DFT results

Compound & Symmetry & System & Theory & Remark & Result \\
\hline
Sr$_2$HfSnO$_6$ & P2$_1$/c & - & r²SCAN & - & unit cell dimension a 5.743 Å; cell parameter along the b axis 5.763 Å; lattice parameter c 9.946 Å \\
(11$\bar{2}$0) LaYCu$_2$Si$_2$ surface & P$\bar{3}$m1 & 8.3 Å thick layer & HSE & - & computed band gap 0.00 eV \\
MgHgZnSe3 & P3m1 & - & HSE & - & computed largest gap near E$_F$ 1.235 eV; computed energy gap between occupied and unoccupied states 1.235 eV \\
ZrReSe4 & C2/m & sheet, 1 layer & r2SCAN+rVV10 & - & WF 5.50 eV \\
(0 1 0) In$_2$Al$_3$P$_4$Sb surface & Cm & 6.1 Å thick layer & PET-OMat-S (machine-learned potential) & - & surface energy γ 0.66 J m-2 \\
(1 1 0) indium niobate surface & C2/m & 11.1 Å thick layer & HSE & - & EA 3.04 eV \\
(11$\bar{2}$0) Sc$_3$HfPd$_4$ surface & R$\bar{3}$m & 9.3 Å thick layer & HSE & doubtful: it includes the strain energy of another functional's geometry & surface energy γ 1.31 J m-2 \\
K2Rb3AuO2Te & Pmm2 & - & HSE & - & mean atomic volume 32.7 Å3/atom \\